formula & space group & functional & result \\
\hline
SrAuZn2Al & I4mm & r²SCAN & average Sr Bader charge 1.41 e; average Au Bader charge -1.48 e; average Zn Bader charge -0.36 e; average Al Bader charge 0.78 e \\
RbBa2Cr2F11 & I4/mmm & r2SCAN+U & average Rb Bader charge 0.94 e; average Ba Bader charge 1.74 e; average Cr Bader charge 2.04 e; average F Bader charge -0.77 e \\
CsGaGeO4 & P63 & r²SCAN & average Cs Bader charge 0.88 e; average Ga Bader charge 2.00 e; average Ge Bader charge 2.51 e; average O Bader charge -1.35 e \\
Zr3Se & Pnma & r²SCAN & average Zr Bader charge 0.56 e; average Se Bader charge -1.68 e \\
CaMgCu2 & Pnma & r²SCAN & average Ca Bader charge 1.32 e; average Mg Bader charge 1.20 e; average Cu Bader charge -1.26 e \\
SrCuAu11 & C2/m & r²SCAN & average Sr Bader charge 1.51 e; average Cu Bader charge 0.38 e; average Au Bader charge -0.17 e \\
Cs3Sb2Br9 & P-3m1 & r2SCAN+rVV10 & average Cs Bader charge 0.87 e; average Sb Bader charge 1.40 e; average Br Bader charge -0.60 e \\
V3Rh3Pt2 & Immm & r²SCAN & average V Bader charge 1.15 e; average Rh Bader charge -0.73 e; average Pt Bader charge -0.64 e \\
MnSb & Pmma & r²SCAN & average Mn Bader charge 0.46 e; average Sb Bader charge -0.46 e \\
La2Cu2Si & C2/m & r²SCAN & average La Bader charge 1.35 e; average Cu Bader charge -0.82 e; average Si Bader charge -1.07 e \\
La9Sn3C2 & P-3m1 & r²SCAN & average La Bader charge 1.09 e; average Sn Bader charge -1.97 e; average C Bader charge -1.95 e \\
C14H8Br2S2 & C2/c & r2SCAN+rVV10 & average C Bader charge -0.05 e; average H Bader charge 0.08 e; average S Bader charge 0.10 e; average Br Bader charge -0.08 e \\
DyAl3 & P63/mmc & r²SCAN & average Dy Bader charge 1.14 e; average Al Bader charge -0.38 e \\
LaCu6Ge2 & P4/mmm & r²SCAN & average La Bader charge 1.52 e; average Cu Bader charge -0.06 e; average Ge Bader charge -0.57 e \\
Li4BeN2 & R-3m & r²SCAN & average Li Bader charge 0.86 e; average Be Bader charge 1.62 e; average N Bader charge -2.53 e \\
La2Pd4Al3Si & P-4m2 & r²SCAN & average La Bader charge 1.57 e; average Pd Bader charge -1.86 e; average Al Bader charge 1.44 e; average Si Bader charge -0.04 e \\